Within r2SCAN meta-GGA, a free-standing 1.17 nm thick (110) film of Nb (space group Im-3m) (5 atomic layers, with 6.4 H atoms/nm² adsorbed in an ordered layer on the top face) (remark: not checked against measurements) is found to have an adsorption energy per H atom relative to ½ H₂ (negative = bound, no ZPE) of -1.01 eV. Within r2SCAN on r2SCAN+rVV10 geometries, an O atom (in C3H9O4Si; bonded to C and Si; accepting an H bond from O) of the adsorbed product of the step O-SiMe2(OMe)* + O3 → O-SiMe(OMe)(OOOMe)* (earlier: SiMe2(OMe)2 binds at O-H and loses OMe as MeOH) on SiO₂(101) (α-cristobalite, single SiOH: 4.9 nm⁻²) (surface coverage 0.61 nm⁻²) (remark: the product may have lower forms) is found to have a Bader charge on O in the ground state of -1.38 e, a final-state Bader charge of O, including the core-hole charge of -0.78 e and a gain in QTAIM electron population of the adsorbate due to the core hole (exaggerates the charge transfer) of 0.10. Within r2SCAN meta-GGA, anatase TiO₂ (I41/amd) with H at 1.56% of the O positions and a dopant density of 9.1 × 10²⁰ /cm³ (neutral dopants in a periodic supercell, undoped r2SCAN lattice parameters) (remark: not checked against measurements) is found to have a SOC correction to E_F − E_C in a rigid-band model of the pristine host at equal electron density of 0.000 eV. the reaction HCOOH* → COOH* + H* on Ru(10-15) precovered with 1.2 dmpd per nm² (1.69 nm² cell, dmpd: 2,4-dimethylpentadienyl) was studied in r2SCAN+rVV10//rev-vdW-DF2 (remark: not checked against measurements), where its ΔE_r (each adsorbed species calculated separately) equals -0.62 eV. The removal of one surface atom as InI(g) on initially bare InP(110), after adsorbing 2.7 I per nm² (1.47 nm² cell) was studied in r2SCAN+rVV10 (remark: not checked against measurements; a rebuilt layer, which a real surface needn't reach; an upper bound), where its removal energy at the easiest site found, with any ligands taken from the surface equals 2.72 eV. Mn on In's site in bixbyite In2O3 (space group Ia-3) (on the In site with 6 O neighbours at a mean 2.19 Å, net spin 3 μB at charge +1 and 4 μB at charge 0, in a metastable form at charge +1) was studied in HISS (remark: the host also self-traps holes; such values missed their lab check), where its vertical luminescence energy for valence-band hole capture, initial defect charge 0 equals 0.30 eV and its vertical photoionisation energy for hole release from charge state +1 equals 3.13 eV. Within r2SCAN+rVV10, the reaction Si-O + HF → Si-F + H-O of one molecule with one Si-O bond in CaMgSi₂O₆ in non-crystalline form (at one 1.62 Å bond between the attacked Si (bonded to 4 O) and the leaving O (bonded to 1 Si and 2 Mg, at 110° and 120° to the bond), selected for its low transition state) (remark: barely checked against measurements; a learned potential made the glass; other bonds change too; probably about 0.2 eV too low, to judge by coupled cluster on molecules; the search is unsure in glasses with a metal; the highest of 2 saddles; includes the molecule's move from another atom, where it may react more easily; the attacked bond doesn't fully break) is found to have an activation barrier ΔE‡ referenced to the molecule's most stable precursor state at the bond of 0.10 eV. scission of surface-bound (CH₃)₂NNH₂ into surface-bound N(CH₃)₂ and NH₂ on Mo(110) predosed with F to 10.7 atoms/nm² (simulation cell of 1.12 nm² in the surface plane) was studied in harmonic transition-state theory on rev-vdW-DF2 (remark: this method missed its lab check on clean surfaces' barriers; the layer has a lower arrangement that the search missed; the layer rearranges into a higher form than its reference, and a lower one may exist; any barrier to entering the layer is left out; may be too fast, as any rise to the separated fragments isn't counted), where its log10 of the unblocked reaction probability per gas-surface encounter at 300 °C (no blocking by the layer) equals 0.0. the homogeneous gas-phase protolytic reaction between SiH(CH₃)(OCH₃)₂ and CH₃OH producing SiH(OCH₃)₃ and CH₄ was studied in ωB97M-V//ωB97X-D3(BJ), where its κ_Eck at 100 °C for the highest-lying TS equals 3.5, its κ_Eck at 200 °C for the highest-lying TS equals 2, its κ_Eck at 300 °C for the highest-lying TS equals 1.6 and its κ_Eck at 400 °C for the highest-lying TS equals 1.4. outward diffusion of O at the Si/Ti-terminated TiSi(210) surface (axes b < c < a, the most weakly bound atom of an adsorbed layer of 5.1 O atoms/nm² (5 per cell), with the others left on the surface, from its most stable site up to 2.15 Å deep to that on the surface) was studied in rev-vdW-DF2 + harmonic transition-state theory (remark: not checked against measurements; the saddle leads to a state with a displaced host atom), where its common logarithm of the first-order rate constant (s⁻¹) at 200 °C equals 7.6, its common logarithm of the first-order rate constant (s⁻¹) at 300 °C equals 8.5 and its common logarithm of the first-order rate constant (s⁻¹) at 400 °C equals 9.2. Within r2SCAN on r2SCAN+rVV10 geometries, a surface Si atom (bonded to Cl, Si and Ge, and to 2 F of the adsorbate; 1.7 Å below the adsorbate-free surface's top heavy atom) beside reacted XeF2 (split into Xe (with no bond to the surface), F (on Ge and Si) and F (on Si)) on Si0.5Ge0.5(100)-(2×1), with one Cl on each dimer atom (coverage 0.82 per nm²) (remark: one random arrangement of the alloy; other products may be lower) is found to have a Bader charge on Si in the ground state of 2.08 e and a final-state Bader charge of Si, including the core-hole charge of 1.36 e. Within PBEsol on rescaled r2SCAN geometries, a single Cl atom inserted into amorphous W₆₄B₂₀N₁₆ (averaged over cells, excluding ZPE) (remark: not checked against measurements; an unconverged hop may be higher; leaves out a cell with no converged saddle; for H in metallic glasses such barriers are mostly above the measured ones; a learned potential made the glass) is found to have an E_a for permeation from Cl₂(g) per atom of 4.72 eV. Within r2SCAN meta-GGA, H in an interstitial position in zinc-blende gallium phosphide (spin state with total moment 0 μB for defect charge +1 and 1 μB for defect charge 0, metastable form of the defect at charge 0) (remark: one charge is never the lowest (negative U); such energies were too low in their lab check) is found to have an E_em for electron capture at q = +1 (vertical, if radiative) of 0.28 eV, a vertical optical transition energy for electron ionization at q = 0 of 0.78 eV, a vertical luminescence energy for valence-band hole capture, initial defect charge 0 of 1.07 eV and a vertical photoionisation energy for hole release from charge state +1 of 1.57 eV. Ti at the Σ3 (112)[1-10] symmetric tilt grain boundary in fcc Rh (substituting for Rh, 1.41 solute atoms per nm²) was studied in r2SCAN meta-GGA, where its minimum Ti–Rh separation equals 2.63 Å, its Bader charge of the Ti solute equals 1.56 e and its expansion normal to the boundary relative to the clean boundary equals 0.01 Å. H at an O vacancy near the interface of amorphous Al₂O₃ with SnO(001) (depth in SnO = 2.7 Å, relative to interface 1) was studied in r2SCAN+rVV10 (remark: one site in one model; one charge is only metastable; the passivant doesn't stay bonded at the defect; includes a wider rearrangement of the stack; an unsure charge correction; its depth differs with its charge; the same calculation in HSE06 missed its lab check), where its E_t − E_v (+3/+2), SnO equals 0.70 eV, its E_t − E_v (+3/+1), SnO equals 0.63 eV and its E_t − E_v (+1/-1), SnO equals 1.27 eV. A Cl atom (in Cl2In; bonded to In, and to Ta of the surface; one of 2 alike) of reacted InCl3 (split into Cl2In (on Ta) and Cl (on Ta)) on adsorbate-free cubic-phase TaN(100) with structural distortion (surface coverage 0.65 nm⁻²) was studied in r2SCAN ΔSCF on r2SCAN+rVV10 geometries (remark: not checked against measurements; the thin slab distorts; the surface is metastable, as it has a lower form; the slab is probably too thin, so it may be 0.4 eV off; other products may be lower), where its Cl 2p3/2 binding energy shift relative to Cl bonded to In in gas-phase InCl₃ (work function of the adsorbate-free surface added) equals -3.92 eV, its Cl 2p3/2 BE shift, initial-state part (adsorbate-free surface WF added, reference: Cl bonded to In in gas-phase InCl₃) equals -1.52 eV and its Cl 2p3/2 BE shift due to final-state effects, referenced to Cl bound to In in InCl₃ vapor (WF of the adsorbate-free surface added to the BE) equals -2.40 eV. An H atom (neighbours Ga at 1.60 Å (which has 3 O); nearest O at 2.41 and 2.46 Å) at an O vacancy holding one H (charge -1; as H on metal; the missing O was bonded to 3 Ga; nearest metals Ga at 1.5 Å, Ga at 1.5 Å, Ga at 1.8 Å, Ga at 3.3 Å and Ga at 3.5 Å) in amorphous gallium zinc oxide with an atomic Ga:Zn ratio of 5:1 was studied in HSE06 on r2SCAN geometries (remark: such values missed their lab check, which had only other elements; a learned potential made the glass; metals trap two of the electrons), where its C_Q(²H) equals 0.073 MHz and its quadrupolar asymmetry parameter η_Q equals 0.15. cation-codoped polar orthorhombic ZrO₂ containing Mg (6.25% of cation sites) and Mo (6.25% of cation sites) (fully relaxed, one Zr₂₈Mg₂Mo₂O₆₄ special quasirandom structure (SQS), single-domain, x_1 along the long axis and x_3 along P, with P referenced to fluorite) was studied in DFT (PBEsol) (remark: not checked against measurements), where its piezoelectric stress constant e33 equals -1.79 C m⁻², its piezoelectric stress constant e31 equals -2.38 C m⁻², its piezoelectric stress constant e32 equals -2.01 C m⁻², its piezoelectric stress constant e15 equals -0.34 C m⁻² and its piezoelectric stress constant e24 equals 0.84 C m⁻². interstitial O near the interface of amorphous SiO2 on amorphous InGaZnO4 (6.2 Å into the amorphous SiO2 from interface 2, bonded to 1 O + 1 Si at charge 0, Fermi level at the VBM of amorphous InGaZnO4, against O2 molecules) was studied in r2SCAN meta-GGA (remark: one site in one model; not checked against measurements), where its formation energy of the 0 charge state equals 1.58 eV. A Zn atom (bonded to 4 O; 2.96 Å from the defect) at interstitial H (charge -1; as H on metal; nearest metals Ga at 1.6 Å, Zn at 2.5 Å, Zn at 3.0 Å, Zn at 3.1 Å and Zn at 3.2 Å) in amorphous Ga-Zn oxide (Ga:Zn = 2:1) was studied in r2SCAN meta-GGA (remark: not checked against measurements; a learned potential made the glass; usually not the lowest form at this charge; without the cell's charged background, about 0.2 eV higher per unit of positive charge; with the core hole its sign may differ), where its Zn 1s binding energy shift in the initial-state approximation, relative to the Zn mean in the pristine film equals 0.57 eV and its initial-state Zn 1s core-level binding energy shift relative to the same atom in the defect-free structure equals 0.35 eV. A Ga atom (bonded to 4 O; 3.81 Å from the defect) at an O vacancy (charge +2; the missing O was bonded to 1 Ga and 3 Zn; nearest metals Zn at 2.5 Å, Zn at 2.7 Å, Zn at 2.8 Å, Zn at 2.9 Å and Ga at 3.0 Å) in amorphous gallium zinc oxide with an atomic Ga:Zn ratio of 1:2 was studied in HSE06 on r2SCAN geometries (remark: such values missed their lab check; a learned potential made the glass; includes a lasting rearrangement of the glass; the sign means little, as η is near 1), where its C_Q(⁷¹Ga) equals 11.5 MHz. Within binary-encounter-Bethe (BEB) theory on Hartree-Fock orbitals with an ωB97M-V threshold, gaseous LaCp2(SH) (name: bis(cyclopentadienyl)(sulfanyl)lanthanum) (remark: not checked against measurements) is found to have a total ionization cross section at an incident electron energy of 10 eV of 1.24 Å², a total ionization cross section at an incident electron energy of 12 eV of 3.66 Å², a total ionization cross section at an incident electron energy of 15 eV of 7.06 Å², a total ionization cross section at an incident electron energy of 20 eV of 13.4 Å², a total ionization cross section at an incident electron energy of 30 eV of 22.3 Å² and a total ionization cross section at an incident electron energy of 50 eV of 29.5 Å². Within r2SCAN meta-GGA, an O atom (bonded to 1 In and 2 Ga; 2.94 Å from the defect) at interstitial H (charge +1; as a hydroxyl; nearest metals In at 2.5 Å, In at 2.5 Å, In at 2.7 Å, Ga at 2.7 Å and Ga at 2.7 Å) in amorphous indium gallium oxide with an atomic In:Ga ratio of 1:2 (remark: such values missed their lab check; a learned potential made the glass) is found to have a ¹⁷O quadrupolar coupling constant C_Q of 5.31 MHz and a quadrupolar asymmetry parameter η_Q of 0.28. Within r2SCAN+rVV10 + transition-state theory with a kT/h prefactor, a regular Si-O bond near the interface of HfO2 on Si(001) (0.1 Å into the Si from interface 2, the lower (001) face of Si against HfO2, total charge 0, reaction: Si-O + H2 → Si-H + H-O) (remark: one path at one site in one model; not checked against measurements) is found to have a base-10 logarithm of the zero-point-corrected forward rate in s⁻¹ at 125 °C of -16.4 and a base-10 logarithm of the zero-point-corrected forward rate in s⁻¹ at 400 °C of -4.2. Within PBEsol ΔSCF on HSE06 geometries, an Al atom (bonded to 3 N at 1.85 to 1.88 Å; 2.0 Å from the defect's centre; 3.4 Å into the Al0.25Ga0.75N from the interface at the Ga face (0001) of Al0.25Ga0.75N) at an N vacancy (charge +1; 4.0 Å into the Al0.25Ga0.75N from the interface at the Ga face (0001) of Al0.25Ga0.75N) in a stack of Al₂O₃/Al₀.₂₅Ga₀.₇₅N(0001) (remark: atoms' shifts narrowly missed their lab check; one small model of the interface; the glass has partly ordered; the frozen core made Al's shifts 12% off in test molecules) is found to have an Al 2p binding energy minus its average over interior sites of the Al₀.₂₅Ga₀.₇₅N without the defect of 0.75 eV, an initial-state contribution to the Al 2p core-level shift relative to the mean line position inside defect-free Al₀.₂₅Ga₀.₇₅N of 1.10 eV and a screening part of ΔBE(Al 2p) vs. avg. BE inside defect-free Al₀.₂₅Ga₀.₇₅N of -0.35 eV. Within r2SCAN meta-GGA, an O atom (bonded to 1 In and 2 Ga; 3.38 Å from the defect) at an O vacancy with one H 2.1 Å away (charge -1; as H on metal; the missing O was bonded to 1 Ga and 3 Zn; the metals nearest to the vacant site are Ga at 1.7 Å, Zn at 1.8 Å, Zn at 2.0 Å, Zn at 2.6 Å and Zn at 2.7 Å) in amorphous InGaZnO4 (cooled at 270 K/ps) (remark: such values missed their lab check; a learned potential made the glass; it may ionize in a larger cell; metals trap two of the electrons, and in HSE06 such forms are almost never as stable as charge +1; includes a lasting rearrangement of the glass) is found to have a ¹⁷O quadrupolar coupling constant C_Q of 5.20 MHz and a quadrupolar asymmetry parameter η_Q of 0.21. Within HSE06 ΔSCF, an O atom (bonded to 1 Si at 1.61 Å and 1 Zr at 1.94 Å with an angle of 136°; 2.8 Å from the defect's centre; 0.4 Å into the amorphous SiO2 from the interface) at an O vacancy (charge 0; 0.3 Å into the amorphous Hf0.5Zr0.5O2 from the interface) in a stack of a-Hf₀.₅Zr₀.₅O₂ on a-SiO₂ (remark: atoms' shifts narrowly missed their lab check; one small model of the interface; includes this model's interface dipole) is found to have an O 1s core-electron binding energy shift (ΔCEBE), zeroed at the interior average of the amorphous Hf₀.₅Zr₀.₅O₂ film without the defect of 0.14 eV. Within r2SCAN+rVV10//rev-vdW-DF2, the reaction 4/5 Ti5Si3(s) + TiCl4(g) → 3/5 Ti5Si4(s) + 2 TiCl2(s) (remark: this method missed its lab check, putting depositions too far uphill) is found to have a reaction energy from total electronic energies of -1.61 eV, a Gibbs free energy change at 200 °C for gaseous reactants and products each at 1 bar of -0.40 eV, a Gibbs free energy change at 300 °C for gaseous reactants and products each at 1 bar of -0.16 eV and a Gibbs free energy change at 400 °C for gaseous reactants and products each at 1 bar of 0.07 eV. a bilayer of α-In2Se3-type Al2Se3 (fourfold side down) on α-In2Se3-type Al2Se3 (fourfold side up) in AcBbA BaAcB stacking (registry given bottom first, anions in caps) was studied in r2SCAN+rVV10 (remark: not checked against measurements), where its interlayer separation measured between the facing planes of atoms equals 3.375 Å, its wavenumber of the rigid-layer shear mode equals 12.7 1/cm and its rigid-layer breathing mode frequency equals 26.4 1/cm. Within binary-encounter-Bethe (BEB) theory on G0W0 levels//ωB97X-D3(BJ), gaseous MgCl(OH) (name: chloro(hydroxo)magnesium) (remark: not checked against measurements) is found to have a total ionization cross section at an incident electron energy of 12 eV of 0.169 Å², a total ionization cross section at an incident electron energy of 15 eV of 1.48 Å², a total ionization cross section at an incident electron energy of 20 eV of 3.47 Å², a total ionization cross section at an incident electron energy of 30 eV of 5.99 Å², a total ionization cross section at an incident electron energy of 50 eV of 7.90 Å² and a total ionization cross section at an incident electron energy of 70 eV of 8.21 Å². Ta-doped ZnO (P63mc, 1.39% of Zn sites substituted, 5.9×10²⁰ cm⁻³) (neutral dopants in a periodic supercell, lattice constants fixed at the undoped r2SCAN values, 3m site symmetry, without SOC) was studied in LAK on r2SCAN geometries (remark: not checked against measurements; another form is close in energy, and other methods may prefer it), where its mean energy E_d − E_v of the Ta-derived d level within the conduction band equals 4.04 eV, its E_bottom(Ta d level in CB) − E_V equals 3.67 eV, its E_top − E_VBM for the Ta d level in the conduction band equals 4.40 eV, its electron occupancy of the resonant Ta d level in the CB equals 0.0 % and its degree of localisation on Ta of the Ta d level in the conduction band equals 39 %. the gas-phase ligand exchange ReF6 + Al(CH3)2Cl → ReClF5 + Al(CH3)2F was studied in PW6B95-D3(BJ)//ωB97X-D3(BJ) (remark: not checked against measurements; strong spin-orbit coupling is left out), where its H(TS) − H(separated reactants) at 298 K, doublet path, step 1 of 2 equals -5.0 kJ mol⁻¹.